When a BaMgF4 (010)/Sb2Se3 (100) junction is calculated with r²SCAN+rVV10, the separation work is 0.24 J m-2, the d_min (film–substrate) is 2.89 Å and the interface dipole is -0.11 eV. We ran r²SCAN with HSE06 band edges on the VB/CdTe (001) metal-semiconductor junction (remark: this method failed its lab check) and found that its barrier height ΦBn is 0.37 eV and its barrier height ΦBp is 0.88 eV. We ran r²SCAN+rVV10 on the Ag (111)/O-ended delafossite-type PtCoO2 (0001) interface and found that its ideal work of separation (W_sep) is 2.50 J m-2, its W_adh (upper limit 2 × metal surface energy) is 2.48 J m-2, its contact angle is 0 degrees and its interfacial separation is 2.09 Å. When the La2Sb/AlGaAs2 (001) metal-semiconductor junction is calculated with r²SCAN with HSE06 band edges (remark: this method failed its lab check), the barrier height ΦBn is 0.61 eV and the barrier height ΦBp is 1.13 eV.